Calculated properties

cubic AlRu₂Mo (No. 225) by r2SCAN+rVV10 -> mean atomic volume 13.9 A^3/atom
monoclinic PbGe₃SeSTe₂ (No. 6) by PET-OMat-S (machine-learned potential) -> mean atomic volume 27.5 A^3/atom